First-principles data

We ran DFT-HSE06 on SrAg₂TeS [Cmcm] and found that its average bond length from S to its 4 closest atoms is 2.677 Å.

When Sn₂SeSO₁₀ [C2] is calculated with DFT-r2SCAN, the average bond length from S to its 4 closest atoms is 1.476 Å and the average bond length from Se to its 4 closest atoms is 1.650 Å.

When Pt5S4 [P21/c] is calculated with DFT-r2SCAN, the average bond length from S to its 4 closest atoms is 2.399 Å.

We ran DFT-PBEsol on MgLi₂SiSe₂S₂ [C2] and found that its average bond length from S to its 4 closest atoms is 2.350 Å and its average bond length from Se to its 4 closest atoms is 2.471 Å.